Compound; Space group; Case; Theory; Result; experimental value
O6SnSr2Ti; No. 87; -; PBE; "calculated density 5.601 g/cm3; average nearest-neighbor distance 2.117 Å; lattice parameter a 5.655 Å; cell length c 8.117 Å; mean distance between the titanium site and the 6 closest atoms 1.977 Å"; -
MnO2; No. 205; -; PBEsol; "calculated density 5.666 g/cm3; average nearest-neighbor distance 1.909 Å; lattice parameter a 4.671 Å; mean distance between the oxygen site and the 4 closest atoms 2.055 Å"; MnO2 (pyrolusite (β), P42/mnm): density = 5.06 g/cm³ (pure material)
GaSb; -; +1.5% [110] uniaxial strain; PBE; "calculated density 5.257 g/cm3; average nearest-neighbor distance 2.692 Å; minimum distance from Ga to its nearest neighbors 2.692 Å; largest Ga–ligand distance in the first coordination shell 2.705 Å; average lateral strain -0.348 %"; unstrained GaSb (F-43m): density = 5.62 g/cm³ (298 K)
SrNiPt; Imma; -; PBEsol; "calculated density 10.60 g/cm3; average nearest-neighbor distance 2.786 Å; lattice parameter a 5.269 Å; unit-cell parameter b 5.469 Å; cell length c 7.427 Å; mean distance between the nickel site and the 6 closest atoms 2.648 Å"; -